Calculated properties

Compound & Symmetry & System & Method & Remark & Result & experimental value \\
\hline
BaVAsO$_6$(11-20) surface & P312, no. 149 & film thickness 10.0 Å & HLE16 & - & electron affinity 6.89 eV & - \\
TlCu3Se2 & - & (100) film, about 14 Å thick, with S for the outermost Se & HSE12s & - & theoretical band gap 1.01 eV & - \\
CmAs(0 0 1) surface & Fm-3m, no. 225 & film thickness 5.8 Å & DFT-LDA & - & work function 3.77 eV & - \\
Ni6CuGe & P-6m2 & - & N12 & - & density of states within about 0.4 eV of the Fermi level 1.275 states/eV per atom; spin polarisation near the Fermi level -20.15 %; largest spin moment on one atom 0.210 μB & - \\
YAlNb2O8 & C2 & - & vdW-DF-cx & doubtful & electron effective mass 2.61 m_e & - \\
BaIn2Ir4Sn4 & I-42m & - & DFT-LDA & - & theoretical band gap 0.16 eV & - \\
wurtzite AlN & P63mc & Ru substituting for Al, 1 in 36 & r2SCAN+rVV10 & - & substitution energy 7.04 eV & - \\
ordered Ag$_2$Te$_{0.5}$Se$_{2.5}$ & I4/m, no. 87 & S on the Se site (S$_{\mathrm{Se}}$) (next to 5 Ag and 1 Te), sublattice concentration 1/15 & r²SCAN & - & substitution energy 0.05 eV & - \\
Ti$_2$WNi & P4/mmm, no. 123 & - & GGA-PBEsol & - & density of states within about 0.4 eV of the Fermi level 0.932 states/eV per atom & - \\
La2NbO5 & I4/m & - & HSE & - & theoretical widest gap near the Fermi level 2.546 eV; theoretical gap between filled and empty levels 2.546 eV & - \\
HfZrS$_3$Te & P-3m1, no. 164 & neutral S-on-Hf antisite (S$_{\mathrm{Hf}}$), relative to the pure elements, supercell of 36 atoms & MACE-MPA-0 (machine-learned potential) & doubtful: it includes the strain energy of another functional's geometry & formation energy 6.68 eV & - \\
rutile HfO$_2$ & P4$_2$/mnm, no. 136 & - & GGA-PBEsol & - & formation energy -3.63 eV/atom & HfO2 (monoclinic, P21/c): formation enthalpy -1140 kJ/mol, or -3.93 eV/atom (298 K) \\